Calculated properties

r²SCAN run on Sc2CoZn in P4/mmm finished: shear modulus = 53 GPa, Young's modulus = 132 GPa
r²SCAN run on TbRh₃B₂ in #191, spin-paired calculation finished: bulk modulus = 227 GPa